DFT results

Within BEEF-vdW on rev-vdW-DF2 geometries, an ordered monolayer of the thiol C6H5F9S (R-SH → RS* + ½ H2, R = 1H,1H,2H,2H-perfluorohexyl) on bare Cu(111) (3.04 molecules per nm², 1 per cell) (remark: this kind of calculation missed its lab check; without the metal adatoms that real thiolates bind; such changes were mostly too negative) is found to have a change in work function on coating of 0.14 eV.